Compound & System & Functional & Remark & ¹⁷O quadrupolar coupling constant C_Q [MHz] \\
\hline
amorphous InGaZnO$_4$ with a low mass density of 5.24 g cm⁻³ & O atom (bonded to 1 In, 1 Ga and 2 Zn; 3.87 Å from the defect) at interstitial H (charge +1; as a hydroxyl; nearest metals Zn at 2.7 Å, Zn at 2.7 Å, Zn at 2.7 Å, Zn at 3.5 Å and In at 3.8 Å) & LAK on r2SCAN geometries & such values missed their lab check; a learned potential made the glass; the sign means little, as η is near 1 & -2.89 \\